Computed values

- a 5-atom Ir cluster on TiN(111), with a full layer of O in the places of the next N, lowest form found, unreacted with the surface: r2SCAN+rVV10 (remark: this method missed its lab check; rests on an intact structure that is metastable against reacting with the surface; an idealized termination) energy per atom to break the cluster up completely into isolated adatoms on the surface 2.73 eV, energy cost of splitting off one atom as an isolated adatom 3.66 eV, formation energy per metal atom (reference: bulk metal) 3.21 eV, mean adsorption energy per atom relative to free atoms (positive = exothermic) 4.37 eV, ΔE of fission into supported clusters of size 3 and 2 4.26 eV